[r²SCAN+rVV10//rev-vdW-DF2] H2_ad → 2 H_ad on Mo(321) (remark: the same calculation in rev-vdW-DF2 missed its lab check; it probably has a faster way to split): intrinsic activation energy of the surface step, from the adsorbed reactant = 0.01 eV, apparent activation barrier, referenced to the gas-phase reactant = -0.56 eV
[RPBE//rev-vdW-DF2] CH3CHCH* dissociation to CH2CHCH* + H* over the hexagonal MoSi2(10-11) surface with Si termination: intrinsic activation energy of the surface step, from the adsorbed reactant = 1.25 eV
[optB88-vdW//rev-vdW-DF2] the reaction Ru(C2H5)(Cp)* → Ru(C2H5)* + (Cp)* on Ru(0001) (remark: the same calculation in rev-vdW-DF2 missed its lab check): intrinsic activation energy of the surface step, from the adsorbed reactant = 0.32 eV
[r²SCAN+rVV10//rev-vdW-DF2] H-transfer step from adsorbed CH3CH(CH3)OH to the W(110) surface, CH3CH(CH3)OH* → CH3CH(CH3)O* + H* (remark: the same calculation in rev-vdW-DF2 missed its lab check): intrinsic activation energy of the surface step, from the adsorbed reactant = 0.27 eV, apparent activation barrier, referenced to the gas-phase reactant = -0.94 eV
[RPBE//rev-vdW-DF2] CHNH(a) → HCN(a) + H(a) on TiN(100)-N/Ti: intrinsic activation energy of the surface step, from the adsorbed reactant = 1.54 eV
[RPBE//rev-vdW-DF2] reaction Al(CH3CH(CH2)CH3)2(acac)* → Al(CH3CH(CH2)CH3)(acac)* + CH3CH(CH2)CH3* on Al-terminated RuAl(100), acac: acetylacetonate: intrinsic activation energy of the surface step, from the adsorbed reactant = 0.95 eV, apparent activation barrier, referenced to the gas-phase reactant = 0.25 eV
[r²SCAN+rVV10//rev-vdW-DF2] Ta(CH3O)4(ads) → Ta(CH3O)3(ads) + CH3O(ads) on TaSi2(10-12) with Si termination (remark: the same calculation in rev-vdW-DF2 missed its lab check): intrinsic activation energy of the surface step, from the adsorbed reactant = 0.72 eV
[r²SCAN+rVV10//rev-vdW-DF2] reaction CO* → C* + O* on Si-terminated C54-TiSi2(111) precovered with 13.2 Si per nm², supercell area of 1.36 nm² (remark: the same calculation in rev-vdW-DF2 missed its lab check on clean surfaces' barriers; the surface itself rearranges; the search may have missed a lower arrangement of the layer): intrinsic activation energy of the surface step, from the adsorbed reactant = 0.11 eV, reverse E_a relative to isolated adsorbed products = 1.77 eV, apparent activation barrier, referenced to the gas-phase reactant = -0.77 eV
[rev-vdW-DF2] H-transfer step from adsorbed CH3C(CH)O to the Cu(111) surface, CH3C(CH)O* → CH3C(C)O* + H* (remark: this method missed its lab check): intrinsic activation energy of the surface step, from the adsorbed reactant = 1.45 eV
[r²SCAN+rVV10//rev-vdW-DF2] dissociation step *Hf(HBr)(NH)Br2 → *Hf(NH)Br2 + *HBr on the (100) facet of HfN terminated by both Hf and N (remark: the same calculation in rev-vdW-DF2 missed its lab check; freeing the products takes more than this barrier; a reactant or product has no intact minimum; further bonds break past the saddle): intrinsic activation energy of the surface step, from the adsorbed reactant = 0.14 eV
[optB88-vdW//rev-vdW-DF2] reaction Rh(cod)(Cp)* → Rh(Cp)* + cod* on Rh(211), cod: 1,5-cyclooctadiene (remark: the same calculation in rev-vdW-DF2 missed its lab check; DFT didn't follow the whole path): intrinsic activation energy of the surface step, from the adsorbed reactant = 0.37 eV, apparent activation barrier, referenced to the gas-phase reactant = -2.70 eV
[r²SCAN+rVV10//rev-vdW-DF2] elementary step SiH3* → SiH2* + H* on the Ni-terminated (100) surface of δ-Ni2Si (axes b < a < c) (remark: the same calculation in rev-vdW-DF2 missed its lab check; the top lies below the separated reactants or products): intrinsic activation energy of the surface step, from the adsorbed reactant = 0.42 eV
[RPBE//rev-vdW-DF2] reaction AlH3(N(CH3)3)* → AlH3* + N(CH3)3* on Ir(111) precovered with 11.6 Al per nm², supercell area of 1.03 nm² (remark: the surface itself rearranges; an adsorbed state may be short-lived; the barrier may be too high, as the path starts above the reactants' lowest state; the saddle has no imaginary mode on a rigid slab; the search may have missed a lower arrangement of the layer): intrinsic activation energy of the surface step, from the adsorbed reactant = 0.44 eV
[rev-vdW-DF2] reaction chain-C6* → CCCC* + C2* on Si-terminated PtSi(011) (axes b < a < c), chain-C6: a chain of bare carbon atoms (remark: this method missed its lab check): intrinsic activation energy of the surface step, from the adsorbed reactant = 2.01 eV
[rev-vdW-DF2] the reaction CH2C(O)CHCCH* → CH2CCHCCH* + O* on Al/Ir-terminated IrAl(110) (remark: this method missed its lab check): intrinsic activation energy of the surface step, from the adsorbed reactant = 1.38 eV
[rev-vdW-DF2] elementary step CHCCHCHC* → CCHCHC* + CH* on θ-CuAl2(001) with Al termination (remark: this method missed its lab check; the surface itself rearranges): intrinsic activation energy of the surface step, from the adsorbed reactant = 1.59 eV
[RPBE//rev-vdW-DF2] the reaction CH2CH* → CH2* + CH* on Si-terminated MnP-type RhSi(011) (axes b < a < c): intrinsic activation energy of the surface step, from the adsorbed reactant = 1.91 eV
[rev-vdW-DF2] CHNH* dissociation into CH* and NH* on Ni(111) (remark: this method missed its lab check): intrinsic activation energy of the surface step, from the adsorbed reactant = 0.83 eV
[r²SCAN+rVV10//rev-vdW-DF2] decomposition of adsorbed Ni(CH3N(CH3)CH2C(CH3)O) to an adsorbed Ni atom and adsorbed CH3N(CH3)CH2C(CH3)O on the Si-terminated (111) surface of NiSi2 (remark: the same calculation in rev-vdW-DF2 missed its lab check; the surface itself rearranges; an earlier saddle may be higher): intrinsic activation energy of the surface step, from the adsorbed reactant = 0.68 eV
[RPBE//rev-vdW-DF2] reaction Co(tmeda)Cl2* → CoCl2* + tmeda* on Co(0001), tmeda: tetramethylethylenediamine (remark: a bond is so stretched that an adsorbate may be little more than its pieces; a lower path, on which other bonds change too, may exist; the barrier may be far too high, as the path may not begin at the reactant's lowest pose; it probably has a faster way to split; only an estimate, as no saddle converged): intrinsic activation energy of the surface step, from the adsorbed reactant = 2.16 eV
[RPBE//rev-vdW-DF2] surface reaction cyclo[CH2CH2CH2CH2CH2](ads) → cyclo[CH2CH2CH2CH2CH](ads) + H(ads) on CoAl(110) with mixed Al/Co termination (remark: the reactant is unbound in this method, so this means little): intrinsic activation energy of the surface step, from the adsorbed reactant = 0.83 eV
[RPBE//rev-vdW-DF2] fragmentation of surface-bound CH2NH2 into surface-bound CH2 and NH2 on the (001) face of beta-Mo2N terminated by molybdenum and nitrogen (remark: the program warned about an electronic state): intrinsic activation energy of the surface step, from the adsorbed reactant = 1.27 eV
[optB88-vdW//rev-vdW-DF2] cleavage of chlorine from surface-bound SiH2Cl, with SiH2 and Cl both staying adsorbed, on Mo5Si3(110) terminated by silicon (remark: the same calculation in rev-vdW-DF2 missed its lab check): intrinsic activation energy of the surface step, from the adsorbed reactant = 0.91 eV
[optB88-vdW//rev-vdW-DF2] the reaction Al(CH3CH(CH2)CH3)2* → Al(CH3CH(CH2)CH3)* + CH3CH(CH2)CH3* on Al/Ni-terminated NiAl(110) (remark: the same calculation in rev-vdW-DF2 missed its lab check; the saddle has no imaginary mode on a rigid slab): intrinsic activation energy of the surface step, from the adsorbed reactant = 0.54 eV